Simulation summary

Calculations on the (111) surface of SrYScTe4 in P2/m with band alignment (HSE06, as a correction to r2SCAN+rVV10) yield a margin for making hydrogen at pH 7 by HSE06 of -0.03 eV, a margin for making oxygen at pH 7 by HSE06 of -0.37 eV and a limiting margin for splitting neutral water by HSE06 at the most stable face of -0.37 eV.
With band alignment (HSE06, as a correction to r2SCAN+rVV10), we obtain for the (110) surface of cubic BAs in F-43m a margin for making hydrogen at pH 7 by HSE06 of 0.41 eV, a margin for making oxygen at pH 7 by HSE06 of 0.18 eV and a limiting margin for splitting neutral water by HSE06 at the most stable face of 0.18 eV.
Calculations on the (001) surface of Hg2CdO2(SO4) in P-1 with band alignment (HSE06, as a correction to r2SCAN+rVV10) yield a margin for making hydrogen at pH 7 by HSE06 of -0.10 eV, a margin for making oxygen at pH 7 by HSE06 of 1.94 eV and a limiting margin for splitting neutral water by HSE06 at the most stable face of -0.10 eV.
Calculations on As2CuGa3Te2 (001) in P-4m2, no. 115 with band alignment (HSE06, as a correction to r2SCAN+rVV10) yield a margin for making hydrogen at pH 7 by HSE06 of 0.33 eV, a margin for making oxygen at pH 7 by HSE06 of -0.48 eV and a limiting margin for splitting neutral water by HSE06 at the most stable face of -0.48 eV.
With band alignment (HSE06, as a correction to r2SCAN+rVV10), we obtain for K2O6TeTi (0001) in P-31c, no. 163 (against: water) a margin for making hydrogen at pH 7 by HSE06 of 3.47 eV, a margin for making oxygen at pH 7 by HSE06 of -0.71 eV and a limiting margin for splitting neutral water by HSE06 at the most stable face of -0.71 eV.
With band alignment (HSE06, as a correction to r2SCAN+rVV10), we obtain for the (001) surface of Ag2HgSiTe4 in I-42m (remark: about 0.5 eV less on a face of like energy) a margin for making hydrogen at pH 7 by HSE06 of -0.08 eV.
Calculations on the (0001) surface of Rb2Sn2O3 in R-3m with band alignment (HSE06, as a correction to r2SCAN+rVV10) yield a margin for making hydrogen at pH 7 by HSE06 of 2.98 eV, a margin for making oxygen at pH 7 by HSE06 of -2.66 eV and a limiting margin for splitting neutral water by HSE06 at the most stable face of -2.66 eV.
With band alignment (HSE06, as a correction to r2SCAN+rVV10), we obtain for a (100)-oriented surface of Sb2Te3 (antimony telluride) in Pnma, no. 62 a margin for making hydrogen at pH 7 by HSE06 of -0.02 eV, a margin for making oxygen at pH 7 by HSE06 of -0.58 eV and a limiting margin for splitting neutral water by HSE06 at the most stable face of -0.58 eV.